Calculations on AlHf4N3 (P63/mmc) (compare: mixture) with BEEF-vdW against the same mixture relaxed again yield an energy in BEEF-vdW above the mixture of its competing phases of 11 meV per atom.

Calculations on Li2CaO2 (P-3m1) (compare: mixture) with BEEF-vdW against the same mixture relaxed again yield an energy in BEEF-vdW above the mixture of its competing phases of 25 meV per atom.

Calculations on monoclinic Ca2Rh2Sb (C2/c, monoclinic) (compare: mixture) with BEEF-vdW against the same mixture relaxed again yield an energy in BEEF-vdW above the mixture of its competing phases of 28 meV per atom.

With BEEF-vdW against the same mixture relaxed again, we obtain for Os2Al3 (I4/mmm) (compare: mixture) an energy in BEEF-vdW above the mixture of its competing phases of 14 meV per atom.

Calculations on CoPdSb2 (P-3m1) (compare: mixture) with BEEF-vdW against the same mixture relaxed again yield an energy in BEEF-vdW above the mixture of its competing phases of 17 meV per atom.